Compound, Space group, Case, Method, Remark, Result
orthorhombic Al3Ni, No. 62, "anti-site disordering, chemical long-range order 0.75 on a scale from 0 for random to 1 for ordered", DFT (PBEsol), -, density ρ 3.95 g/cc; volumetric strain with respect to the ideal crystal with an equal number of sites (error bar of at least 0.5 percentage points) 1.9 %
cubic cobalt disilicide (CoSi2), No. 225, "C randomly substituted for Si, defect-to-lattice-site ratio 12.1:100, corresponding to 18% of the silicon positions", DFT (PBEsol), the lattice partly rebuilt itself on relaxing; not fully relaxed, density ρ 5.23 g/cc; volumetric strain with respect to the ideal crystal with an equal number of sites (error bar of at least 0.5 percentage points) -7.6 %
wurtzite AlN with La on 16.7% of the cation sites, -, "(0001) film at -2% biaxial strain, one quasi-random Al40La8N48 cell", r²SCAN+rVV10, -, density ρ 4.297 g/cc; effective polar phonon frequency normal to the c axis 539 1/cm; effective polar phonon frequency parallel to c 493 1/cm
solid Y(C8H17N2)3 (C8H17N2 has SMILES CC[N-]C(C)=NC(C)(C)C), -, "molecular crystal, sp. gr. P21/c, Z(primitive) = 4, assumed isotypic with the Gd analogue", rev-vdW-DF2, -, density ρ 1.224 g/cc; lattice parameter (unique axis) 19.324 Å
monoclinic (P21/c) Hf0.5Zr0.5O2 with Ge on 25% of the cation sites, -, "stress-free, one quasi-random Hf12Zr12Ge8O64 cell", r²SCAN+rVV10, the monoclinic phase is strongly distorted, density ρ 7.522 g/cc; effective IR-active phonon frequency 311 1/cm
amorphous phase of W72Si18N10, -, formed by rapid cooling of the melt, DFT (PBEsol), a learned potential made the glass, density (ρ) 16.0 g/cc
cubic scandium trialuminide (Al3Sc), No. 221, "randomly distributed O interstitials, 5.8 defects per 100 lattice sites", DFT (PBEsol), -, density ρ 3.07 g/cc; volumetric strain with respect to the ideal crystal with an equal number of sites (error bar of at least 0.5 percentage points) 3.5 %
"yttrium–titanium co-doped tetragonal HfO2 (P42/nmc), on 12.5% and 6.25% of cation sites respectively, with 3.12% of O sites vacant as compensation", -, "σ = 0, single SQS configuration, Hf26Y4Ti2O62", r²SCAN+rVV10, "the tetragonal cell is distorted, and is tetragonal only on average", density ρ 9.518 g/cc; effective IR-active phonon frequency 253 1/cm
cation–anion co-doped tetragonal ZrO2 (P42/nmc) with Sc on 3.12% of cation sites and Cl on 1.56% of anion sites, -, "σ = 0, single SQS configuration, Zr31ScO63Cl", r²SCAN+rVV10, -, density ρ 5.947 g/cc; effective IR-active phonon frequency 180 1/cm
solid Nb(C5Me5)(C7H7) (C7H7 has SMILES C1=CC=C[CH-]C=C1), -, "molecular crystal, space group Pnma, 4 formula units per primitive cell, hypothetical packing copied from the Ta analogue, an ordered model of a disordered crystal", rev-vdW-DF2, -, "density ρ 1.499 g/cc; lattice constant along the shortest cell axis 10.372 Å; second-largest lattice constant 11.300 Å; maximum lattice parameter, max(a, b, c) 12.069 Å"
orthorhombic HfAl, No. 63, "anti-site disordering, chemical long-range order 0.75 on a scale from 0 for random to 1 for ordered", DFT (PBEsol), "a cell changed shape, which a film might not allow", density ρ 9.15 g/cc; volumetric strain with respect to the ideal crystal with an equal number of sites (error bar of at least 0.5 percentage points) 0.9 %
"ZrO2 in the tetragonal P42/nmc structure with Y replacing 6.25% of the cations, charge-balanced by vacancies on 1.56% of the O sites", -, "film constrained in plane to the (111) net of the polar phase, biaxially strained by 0%, own lowest-energy orientation, alloy modeled by one Zr30Y2O63 SQS", r²SCAN+rVV10, -, density ρ 6.020 g/cc; effective IR-active phonon frequency 227 1/cm